Q: What does r²SCAN give for a (100)-oriented Cd2Zn3S4Se surface (space group Imm2, no. 44) (film 7.9 angstroms in thickness)?
A: The ionization energy is 6.12 eV.

Q: What does rVV10 give for a 2D sheet of BiAsSe3 (space group R3m, no. 160) (N = 3 layers)?
A: The ionization energy is 5.66 eV.

Task: estimate the GGA-PBEsol result for a 2D sheet of PtS2 (platinum disulfide).
Answer: ionization energy 6.35 eV

Q: What does HSE12s give for a (001) film of LuVO4 (about 8 Å thick (on the ordered crystal's own axes), with S for the outermost O)?
A: The ionization energy is 7.26 eV.

Q: What does HSE give for the (110) surface of Cs2LuAgF6 (space group Fm-3m) (6.4 Å film)?
A: The ionization energy is 7.51 eV.

Q: What does mTASK give for the (100) surface of CaAl2Te4 (space group I422) (16.0 Å film)?
A: The ionization energy is 6.04 eV.

Task: estimate the HSE result for a (100)-oriented In2Ga3AsSb4 surface (space group Imm2, no. 44) (film 6.6 angstroms in thickness).
Answer: ionization energy 4.86 eV

Task: estimate the r²SCAN result for a (11-20)-oriented YInSe3 surface (space group R3c, no. 161) (film 14.1 angstroms in thickness).
Answer: ionization energy 6.06 eV